First-principles data

According to HSEsol, Pb substituting for Ga in URhGa (P-62m) (11.1% Pb) has a DOS within ~0.4 eV of E_F of 0.490 states/eV per atom, a spin polarization P close to the Fermi level of 4.68 %, a total magnetic moment per cell of 20.39 μ_B and a maximum site-projected spin moment of 2.011 μ_B.
At the DFT-PBEsol level, Ga at the Si position (GaSi) in Ca3Co4Si4 (I-42m, tetragonal) (sublattice concentration 1/12) shows a DOS within ~0.4 eV of E_F of 0.562 states/eV per atom.
At the DFT-HSE06 level, Ti at the Nb position (TiNb) (site 3 of 5) in Nb12Sb3Ta (Pmmm, orthorhombic) (4.17% Ti-doped) shows a DOS within ~0.4 eV of E_F of 0.584 states/eV per atom.
According to DFT-r2SCAN, Pd at the Ag position (PdAg) in Ag2Au2Sr (I4/mmm, tetragonal) (sublattice concentration 1/10) has a DOS within ~0.4 eV of E_F of 0.307 states/eV per atom.